We ran RPBE on rescaled rev-vdW-DF2 geometries on a single Sn_N substitutional defect in the first atomic layer of TiN(100) (Sn relaxes off the site) (remark: the same calculation in rev-vdW-DF2 missed its lab check on pure metals) and found that its substitution energy (Sn taken from solid α-Sn, N returned to gaseous NH3 minus 3/2 H2) is 1.27 eV and its E_seg (vs. equivalent site 4.3 Å deep, negative when this site is preferred) is -8.87 eV.
We ran r2SCAN+rVV10 on rescaled rev-vdW-DF2 geometries on one As atom filling a single Zr vacancy 1.1 Å beneath the Si-terminated (021) facet of ZrSi2 (axes c < a < b, As relaxes off the site) (remark: the same calculation in rev-vdW-DF2 missed its lab check on pure metals; metastable, as a structure with a displaced host atom lies lower) and found that its energy change on replacing one zirconium atom with arsenic drawn from gaseous AsH3 less 3/2 H2, the removed atom going to solid zirconium is 3.10 eV.
When C-doped Ti(0001) (one substitutional C in the topmost layer) (C relaxes off the site) is calculated with r2SCAN+rVV10 on rescaled rev-vdW-DF2 geometries (remark: the same calculation in rev-vdW-DF2 missed its lab check on pure metals; magnetic, but relaxed without spin), the C-on-Ti formation energy E_form (chemical potentials: gas-phase CH4 − 2 H2 for C, elemental solid for Ti) is 0.74 eV.
When Nb in place of one Si atom in the top plane of the Si-terminated Mo3Si(110) surface is calculated with BEEF-vdW on rescaled rev-vdW-DF2 geometries (remark: the same calculation in rev-vdW-DF2 missed its lab check on pure metals), the E_f(Nb_Si) with respect to solid Nb and Si is 2.14 eV and the E_seg (vs. equivalent site 3.2 Å deep, negative when this site is preferred) is 0.19 eV.
We ran rev-vdW-DF2 on Pd in place of one Si atom 3.5 Å below the Ni-terminated δ-Ni2Si(100) surface (axes b < a < c) (remark: this method missed its lab check on pure metals; the clean slab may be magnetic) and found that its E_f(Pd_Si) with respect to solid Pd and Si is 2.18 eV.
We ran r2SCAN+rVV10 on rescaled rev-vdW-DF2 geometries on a single Rh-for-W substitution 3.1 Å under the terminating Si plane of tetragonal WSi2(112) (remark: the same calculation in rev-vdW-DF2 missed its lab check on pure metals) and found that its E_f(Rh_W) with respect to solid Rh and W is -0.20 eV and its E_seg (vs. equivalent site 5.1 Å deep, negative when this site is preferred) is -0.34 eV.
We ran RPBE on r2SCAN geometries on substitutional Sb on the Mo site in amorphous MoN (mean over sites) (remark: not checked against measurements; a learned potential made the glass) and found that its E_f of the substitutional defect relative to bulk Sb and bulk Mo is 3.18 eV.
When Ge in place of one Si atom 0.4 Å below the Sc-terminated ScSi(010) surface (axes c < a < b) is calculated with rev-vdW-DF2 (remark: this method missed its lab check on pure metals; run without spin, though it may be magnetic), the E_f(Ge_Si) with respect to solid Ge and Si is -0.13 eV.
We ran rev-vdW-DF2 on Ga substituting for one Ti atom at a depth of 0.8 Å in Si/Ti-terminated TiSi(210) (axes b < c < a) (remark: this method missed its lab check on pure metals) and found that its energy change on replacing one titanium atom with gallium drawn from gaseous GaH3 less 3/2 H2, the removed atom going to solid titanium is 0.66 eV and its E_seg (vs. equivalent site 5.1 Å deep, negative when this site is preferred) is -1.39 eV.
We ran RPBE on r2SCAN geometries on substitutional Ag on the W site in amorphous Ru46W28N26 (mean over sites) (remark: not checked against measurements; a learned potential made the glass; only 2 sites gave a value) and found that its E_f of the substitutional defect relative to bulk Ag and bulk W is 2.02 eV.
We ran BEEF-vdW on rescaled rev-vdW-DF2 geometries on Rh_Si in the outermost plane of the mixed Si/Ti-terminated C54-TiSi2(131) surface (axes a < b < c) (remark: the same calculation in rev-vdW-DF2 missed its lab check on pure metals) and found that its E_f(Rh_Si) with respect to solid Rh and Si is 0.31 eV and its E_seg (vs. equivalent site 4.6 Å deep, negative when this site is preferred) is -0.69 eV.
We ran rev-vdW-DF2 on the Al/Ru-terminated RuAl(110) slab with Mo substituted for one of its top-layer Ru atoms (remark: this method missed its lab check on pure metals) and found that its E_f(Mo_Ru) with respect to solid Mo and Ru is 0.63 eV and its E_seg (vs. equivalent site 4.2 Å deep, negative when this site is preferred) is -0.46 eV.
We ran BEEF-vdW on rescaled rev-vdW-DF2 geometries on Ti in place of one Ta atom 0.9 Å below the N-terminated ε-TaN(10-11) surface (remark: the same calculation in rev-vdW-DF2 missed its lab check on pure metals) and found that its E_f(Ti_Ta) with respect to solid Ti and Ta is -0.80 eV and its E_seg (vs. equivalent site 3.3 Å deep, negative when this site is preferred) is -0.09 eV.
When Ru-substituted Ti5Si3(0001) (one Si replaced in the terminating Si/Ti plane) is calculated with r2SCAN+rVV10 on rescaled rev-vdW-DF2 geometries (remark: the same calculation in rev-vdW-DF2 missed its lab check on pure metals; the slab may have a lower magnetic state), the E_f(Ru_Si) with respect to solid Ru and Si is 1.34 eV.
When Pd on Ti's site in amorphous TiSi (mean over sites) is calculated with PBEsol on r2SCAN geometries (remark: not checked against measurements; a learned potential made the glass), the E_f of the substitutional defect relative to bulk Pd and bulk Ti is 0.45 eV.
We ran r2SCAN+rVV10 on rescaled rev-vdW-DF2 geometries on Al substituting for one W atom at a depth of 4.6 Å in W(100) (remark: the same calculation in rev-vdW-DF2 missed its lab check on pure metals) and found that its E_f(Al_W) with respect to solid Al and W is 0.46 eV.
When Zr in place of one Ta atom 2.2 Å below the Ta(110) surface is calculated with BEEF-vdW on rescaled rev-vdW-DF2 geometries (remark: the same calculation in rev-vdW-DF2 missed its lab check on pure metals), the E_f(Zr_Ta) with respect to solid Zr and Ta is 0.53 eV and the E_seg (vs. equivalent site 4.6 Å deep, negative when this site is preferred) is 0.02 eV.
When Nb substituting for one Co atom at a depth of 2.1 Å in Al/Co-terminated CoAl(110) is calculated with rev-vdW-DF2 (remark: this method missed its lab check on pure metals; run without spin, though it may be magnetic), the incorporation energy of Nb in place of Co with respect to crystalline Nb and ferromagnetic crystalline Co is 1.28 eV and the E_seg (vs. equivalent site 4.1 Å deep, negative when this site is preferred) is -1.48 eV.
When Mg in place of one Mo atom 0.7 Å below the Mo(111) surface is calculated with RPBE on rescaled rev-vdW-DF2 geometries (remark: the same calculation in rev-vdW-DF2 missed its lab check on pure metals), the E_f(Mg_Mo) with respect to solid Mg and Mo is 0.57 eV and the E_seg (vs. equivalent site 5.2 Å deep, negative when this site is preferred) is -0.73 eV.
When Nb substituting for one Cu atom at a depth of 2.1 Å in Cu(111) is calculated with rev-vdW-DF2 (remark: this method missed its lab check on pure metals), the E_f(Nb_Cu) with respect to solid Nb and Cu is 1.26 eV and the E_seg (vs. equivalent site 4.1 Å deep, negative when this site is preferred) is 0.03 eV.
When Zr in place of one Mo atom 4.6 Å below the Si-terminated hexagonal MoSi2(10-11) surface is calculated with rev-vdW-DF2 (remark: this method missed its lab check on pure metals), the E_f(Zr_Mo) with respect to solid Zr and Mo is 0.10 eV.
When the Al-terminated NiAl(100) surface with one Al atom at 5.7 Å depth replaced by Mo is calculated with BEEF-vdW on rescaled rev-vdW-DF2 geometries (remark: the same calculation in rev-vdW-DF2 missed its lab check on pure metals; the clean slab may be magnetic), the E_f(Mo_Al) with respect to solid Mo and Al is 2.41 eV.
When substitutional W on the Ta site in amorphous Ta39Al14N47 (mean over sites) is calculated with RPBE on r2SCAN geometries (remark: not checked against measurements; a learned potential made the glass), the E_f of the substitutional defect relative to bulk W and bulk Ta is 1.48 eV.
When Ga in place of one Co atom 1.9 Å below the Co/Si-terminated CoSi2(110) surface is calculated with RPBE on rescaled rev-vdW-DF2 geometries (remark: the same calculation in rev-vdW-DF2 missed its lab check on pure metals; metastable, as a structure with a displaced host atom lies lower), the E_sub (Ga from GaH3(g) − 3/2 H2(g), Co to FM bulk Co) is 1.06 eV and the E_seg (vs. equivalent site 3.8 Å deep, negative when this site is preferred) is -0.10 eV.